surface reaction CH₃NH₂* → CH₃* + NH₂* on the Si termination of HfSi(210) indexed with b < c < a; RPBE//rev-vdW-DF2; forward barrier E_a,fwd, referenced to the adsorbed reactant: 2.35 eV; apparent activation barrier, referenced to the gas-phase reactant: 1.44 eV
elementary step CH₂CH* → C₂H₂* + H* at the Hf/N-terminated (100) surface of HfN; rev-vdW-DF2 (remark: this method missed its lab check; the program warned about an electronic state); forward barrier E_a,fwd, referenced to the adsorbed reactant: 1.02 eV
the reaction Ti(NH)F* → TiF* + NH* on N/Ti-terminated TiN(100); optB88-vdW//rev-vdW-DF2 (remark: the same calculation in rev-vdW-DF2 missed its lab check); forward barrier E_a,fwd, referenced to the adsorbed reactant: 2.73 eV
CHC(ads) → C2(ads) + H(ads) on the Rh(211) surface; optB88-vdW//rev-vdW-DF2 (remark: the same calculation in rev-vdW-DF2 missed its lab check); forward barrier E_a,fwd, referenced to the adsorbed reactant: 1.11 eV
loss of one Cl atom from adsorbed AlH₃Cl to the surface, forming AlH₃* and Cl*, on Al-terminated RuAl(100); rev-vdW-DF2 (remark: this method missed its lab check); forward barrier E_a,fwd, referenced to the adsorbed reactant: 0.65 eV
the reaction Al(CH3)F2* → AlF2* + CH3* on Mo(111); r2SCAN+rVV10//rev-vdW-DF2 (remark: the same calculation in rev-vdW-DF2 missed its lab check); forward barrier E_a,fwd, referenced to the adsorbed reactant: 0.65 eV; apparent activation barrier, referenced to the gas-phase reactant: -2.95 eV
cyclo[C(CH₂CH₃)(SiI₂)CHCHCHCH]* → cyclo[C(CH₂CH₃)(SiI)CHCHCHCH]* + I* on CsCl-type RuSi(110) with mixed Ru/Si termination; rev-vdW-DF2 (remark: this method missed its lab check); forward barrier E_a,fwd, referenced to the adsorbed reactant: 0.18 eV
the reaction Co(CO)(NO)* → Co(NO)* + CO* on Al/Co-terminated CoAl(110); r2SCAN+rVV10//rev-vdW-DF2 (remark: the same calculation in rev-vdW-DF2 missed its lab check; the energy of spin polarization is rev-vdW-DF2's; the slab's lower magnetic state isn't used); forward barrier E_a,fwd, referenced to the adsorbed reactant: 0.48 eV
CH₃CH₂CH₂(ads) → CH₃CH₂CH(ads) + H(ads) on the Co(0001) surface; r2SCAN+rVV10//rev-vdW-DF2 (remark: the same calculation in rev-vdW-DF2 missed its lab check); forward barrier E_a,fwd, referenced to the adsorbed reactant: 0.68 eV
elementary step CO₂* → CO* + O* on O-covered Ru(10-15) with 8.9 preadsorbed O atoms per nm², periodic surface cell of 1.35 square nanometres; optB88-vdW//rev-vdW-DF2 (remark: the same calculation in rev-vdW-DF2 missed its lab check on clean surfaces' barriers; the barrier may be too high, as the path starts above the reactants' lowest state; the layer rearranges into a higher form than its reference, and a lower one may exist; the search may have missed a lower arrangement of the layer); forward barrier E_a,fwd, referenced to the adsorbed reactant: 1.04 eV; apparent activation barrier, referenced to the gas-phase reactant: 0.62 eV
loss of one N atom from adsorbed CH₃N to the surface, forming CH₃* and N*, on Si-terminated CoSi₂(111); r2SCAN+rVV10//rev-vdW-DF2 (remark: the same calculation in rev-vdW-DF2 missed its lab check; the surface itself rearranges); forward barrier E_a,fwd, referenced to the adsorbed reactant: 2.32 eV
elementary step HN(CH₃)₂* → N(CH₃)₂* + H* on the Si-terminated (011) surface of MnP-type RhSi (axes b < a < c); optB88-vdW//rev-vdW-DF2 (remark: the same calculation in rev-vdW-DF2 missed its lab check); forward barrier E_a,fwd, referenced to the adsorbed reactant: 0.88 eV; apparent activation barrier, referenced to the gas-phase reactant: -0.74 eV
the reaction Cu(C2H5)* → Cu(C2H4)* + H* on Al-terminated θ-CuAl2(001); RPBE//rev-vdW-DF2 (remark: the barrier may be too low, as DFT didn't follow the whole path); forward barrier E_a,fwd, referenced to the adsorbed reactant: 0.97 eV
reaction CN* → C* + N* on Si-terminated hexagonal MoSi2(10-11); RPBE//rev-vdW-DF2 (remark: the surface itself rearranges; a much lower path may exist); forward barrier E_a,fwd, referenced to the adsorbed reactant: 2.05 eV
the reaction C2H5* → CH3* + CH2* on Ni(111); rev-vdW-DF2 (remark: this method missed its lab check); forward barrier E_a,fwd, referenced to the adsorbed reactant: 0.95 eV
loss of one H atom from adsorbed CH₂C to the surface, forming CHC* and H*, on Si-terminated Mo₅Si₃(110); RPBE//rev-vdW-DF2 (remark: the barrier may be too low, as DFT didn't follow the whole path); forward barrier E_a,fwd, referenced to the adsorbed reactant: 1.28 eV
reaction AlH(iPr-amd)* → AlH* + iPr-amd* on Al/Ni-terminated NiAl(110), iPr-amd: N,N'-diisopropylacetamidinate; rev-vdW-DF2 (remark: this method missed its lab check; the saddle has no imaginary mode on a rigid slab); forward barrier E_a,fwd, referenced to the adsorbed reactant: 1.86 eV
reaction Ta(N(CH3)2)3(NH)* → Ta(N(CH3)2)3N* + H* on N-terminated ε-TaN(10-11); optB88-vdW//rev-vdW-DF2 (remark: the same calculation in rev-vdW-DF2 missed its lab check); forward barrier E_a,fwd, referenced to the adsorbed reactant: 1.30 eV
loss of one Cl atom from adsorbed SiClOH to the surface, forming SiOH* and Cl*, on Si-terminated Mo₃Si(110); optB88-vdW//rev-vdW-DF2 (remark: the same calculation in rev-vdW-DF2 missed its lab check); forward barrier E_a,fwd, referenced to the adsorbed reactant: 0.36 eV
loss of one Cl atom from adsorbed Ta(CH₃)₃Cl₂ to the surface, forming Ta(CH₃)₃Cl* and Cl*, on Si-terminated TaSi₂(10-12); r2SCAN+rVV10//rev-vdW-DF2 (remark: the same calculation in rev-vdW-DF2 missed its lab check); forward barrier E_a,fwd, referenced to the adsorbed reactant: 0.24 eV; apparent activation barrier, referenced to the gas-phase reactant: -1.02 eV
transfer of one CH₃CH(CH₃)O ligand from adsorbed Al(CH₃CH(CH₃)O)(CH₃) to the Al-terminated γ-TiAl(110) surface to leave adsorbed Al(CH₃); RPBE//rev-vdW-DF2; forward barrier E_a,fwd, referenced to the adsorbed reactant: 0.68 eV
C₂H₄(ads) → CH₂CH(ads) + H(ads) on Ir(111) at a CH precoverage of 7.8 nm⁻², periodic surface cell of 1.03 square nanometres; optB88-vdW//rev-vdW-DF2 (remark: the same calculation in rev-vdW-DF2 missed its lab check on clean surfaces' barriers); forward barrier E_a,fwd, referenced to the adsorbed reactant: 0.64 eV; E_a,rev (from separately adsorbed products): 0.56 eV; difference in gas-referenced transition-state energy between the covered and clean surfaces (covered − clean): 0.67 eV
reaction AlH(Cp)* → Al(Cp)* + H* on Al/Ir-terminated IrAl(110); optB88-vdW//rev-vdW-DF2 (remark: the same calculation in rev-vdW-DF2 missed its lab check; DFT didn't follow the whole path); forward barrier E_a,fwd, referenced to the adsorbed reactant: 0.65 eV
SiHCl₃(ads) → SiHCl₂(ads) + Cl(ads) on C54-TiSi₂(131) (Si/Ti termination, a < b < c); RPBE//rev-vdW-DF2; forward barrier E_a,fwd, referenced to the adsorbed reactant: 0.23 eV; apparent activation barrier, referenced to the gas-phase reactant: 0.22 eV
the reaction SiCl2OH* → SiClOH* + Cl* on Si-terminated tetragonal WSi2(112); RPBE//rev-vdW-DF2 (remark: the saddle is mainly another motion than the bond's breaking); forward barrier E_a,fwd, referenced to the adsorbed reactant: 0.27 eV
reaction Al(N(CH3)2)(CH3)2* → Al(N(CH3)2)(CH3)* + CH3* on Al/Sc-terminated Al3Sc(111); rev-vdW-DF2 (remark: this method missed its lab check); forward barrier E_a,fwd, referenced to the adsorbed reactant: 0.53 eV; apparent activation barrier, referenced to the gas-phase reactant: -1.12 eV
loss of one I atom from adsorbed SiClI to the surface, forming SiCl* and I*, on Si-terminated NbSi₂(10-12); RPBE//rev-vdW-DF2 (remark: the saddle has no imaginary mode on a rigid slab; the surface itself rearranges); forward barrier E_a,fwd, referenced to the adsorbed reactant: 0.09 eV
MoOBr₂* → MoBr₂* + O* on the Mo/N-terminated β-Mo₂N(001) surface; rev-vdW-DF2 (remark: this method missed its lab check); forward barrier E_a,fwd, referenced to the adsorbed reactant: 0.83 eV
CH₃C(CH)NC(CH₃)NC(CH₂)CH₂(ads) → CH₃C(C)NC(CH₃)NC(CH₂)CH₂(ads) + H(ads) on the Cu(111) surface; optB88-vdW//rev-vdW-DF2 (remark: the same calculation in rev-vdW-DF2 missed its lab check); forward barrier E_a,fwd, referenced to the adsorbed reactant: 1.79 eV
elementary step *CH₃CHC → *CH₂CHC + *H on the Ni/Si-terminated (010) facet of NiSi in the cell setting with b < a < c; r2SCAN+rVV10//rev-vdW-DF2 (remark: the same calculation in rev-vdW-DF2 missed its lab check); forward barrier E_a,fwd, referenced to the adsorbed reactant: 0.90 eV
CHCHCHC* → CHCHC* + CH* on Co/Si-terminated CoSi(100); r2SCAN+rVV10//rev-vdW-DF2 (remark: the same calculation in rev-vdW-DF2 missed its lab check; the slab's lower magnetic state isn't used); forward barrier E_a,fwd, referenced to the adsorbed reactant: 1.53 eV